Q: What does PET-OMat-S (machine-learned potential) give for MgHfAgTl (F$\bar{4}$3m, No. 216)?
A: The polycrystalline longitudinal sound velocity is 3.171 km/s, the isotropic aggregate V$_{S}$ is 1.433 km/s and the Debye temperature (elastic) is 174.5 K.